Sr4Cl7F (P-43m) by PET-OMAD-S (machine-learned potential) (remark: doubtful: the cell and its end members may not have kept one structure) => energy of mixing ΔE_mix (reference states: SrF₂ and SrCl₂, both in space group Fm-3m) 59.79 meV/atom